Calculated properties

Q: What does r2SCAN+D3(BJ) give for a neutral $\mathrm{v_{Pd}}$ center in iridium palladium silicide (IrPdSi) [F$\bar{4}$3m] (vs. pure elements, 48 atoms/cell)?
A: The E$_{form}$ is 2.2 eV.

Task: estimate the DFT (LDA) result for LaMo$_2$Si$_2$C [P4/mmm].
Answer: average DOS within approximately ±0.4 eV of the Fermi level 0.534 states/eV per atom

Task: estimate the DFT-r2SCAN result for the (010) face of silver manganese chromium sulfide (Ag$_2$MnCr$_2$S$_6$) [C2/m] (slab thickness = 5.1 Å) (remark: doubtful: the run may have ended in a false, metastable or unconverged electronic or spin state).
Answer: valence band maximum below the vacuum level 5.3 eV

Task: estimate the DFT-HSE06 result for a $\mathrm{Bi_{Sn}}$ center in tin sulfide (SnS$_2$) [I$\bar{4}$2d] (site fraction 1/10) (remark: doubtful: it includes the strain energy of another functional's geometry).
Answer: substitution energy E$_{sub}$ 1.8 eV

Task: estimate the DFT-PBEsol result for the (001) surface of Rb2SbF5 [Cmcm] (16.9 Å film).
Answer: valence band maximum below the vacuum level 6.0 eV

Q: What does rev-vdW-DF2 give for a thin (11$\bar{2}$0)-oriented layer of intermetallic YScAu$_2$Ga$_2$ (roughly 9 Å in thickness, outermost Au sites occupied by Ag)?
A: The WF is 4.4 eV.

Q: What does DFT-HSE06 give for the (110) face of tungsten ruthenium germanide (WRuGe$_2$) [Fm$\bar{3}$m] (slab thickness = 6.5 Å)?
A: The WF is 4.6 eV.

Task: estimate the r2SCAN+SOC result for half-Heusler ScNiBi.
Answer: calculated band gap 0.2 eV

Q: What does BEEF-vdW give for a $\mathrm{Au_{Cd}}$ center (site 1 of 5) in cadmium zinc selenide (Cd$_5$ZnSe$_6$) [P1] (site fraction 1/10) (remark: doubtful: it includes the strain energy of another functional's geometry)?
A: The substitution energy E$_{sub}$ is 2.1 eV.

Task: estimate the DFT-r2SCAN result for a neutral $\mathrm{Ni_{Fe}}$ center (next to 4 B, 1 Co, 3 Fe and 7 Ni) in iron cobalt nickel boride (Fe$_4$CoNi$_3$B$_4$) [Amm2] (cell size N$_{atoms}$ = 36).
Answer: average DOS within approximately ±0.4 eV of the Fermi level 0.592 states/eV per atom, spin polarization near the Fermi level -48.47 %, total magnetic moment per cell 32.27 μ_B and largest atomic spin magnetic moment 2.509 μ_B

Task: estimate the DFT-r2SCAN result for a $\mathrm{Al_{V}}$ center in zircon LuVO$_4$ (site fraction 1/6).
Answer: total magnetic moment per cell 2 μ_B and largest atomic spin magnetic moment 0.362 μ_B

Q: What does HSE12 give for the (11$\bar{2}$0) face of lanthanum zinc vanadium oxide (La$_2$ZnVO$_6$) [R$\bar{3}$] (slab thickness = 5.6 Å)?
A: The calculated band gap is 4.0 eV.

Task: estimate the DFT-r2SCAN result for Y substituting for Ca in Sr2CaTaO6 [P21/c] (1 in 4).
Answer: average DOS within approximately ±0.4 eV of the Fermi level 0.913 states/eV per atom

Task: estimate the r2SCAN+SOC result for a $\mathrm{Hf_{Zr}}$ center (site 3 of 5) in intermetallic ScZr$_{12}$Zn$_3$ [P4/mmm] (site fraction 1/24) (remark: doubtful: it includes the strain energy of another functional's geometry).
Answer: substitution energy E$_{sub}$ 0.1 eV

Task: estimate the DFT-r2SCAN result for the (110) face of intermetallic Y$_3$Co$_2$Ni [P4/mmm] (slab thickness = 9.4 Å).
Answer: magnetic moment per atom 0.2 μB/atom

Task: estimate the HISS result for the (110) surface of Ir2ZnGa [P4/mmm] (12.7 Å film) (remark: doubtful).
Answer: average DOS within approximately ±0.2 eV of the Fermi level 0.283 states/eV per atom